Calculated properties

| Compound | Symmetry | Method | Result |
|---|---|---|---|
| Eu4OCl6 | P63mc | r²SCAN+rVV10 | shortest Eu–O distance 2.32 angstrom; shortest Eu–Cl distance 2.92 angstrom |
| CaAgSn | P-6m2 | r²SCAN | average Bader volume per Ca atom 14.6 Å³; average Bader volume per Ag atom 26.7 Å³; average Bader volume per Sn atom 32.4 Å³ |